ordered ZnS₀.₈Te₀.₂ [I4̄m2], under biaxial strain of +1.5% in the (001) plane by HSE → calculated band gap 2.26 eV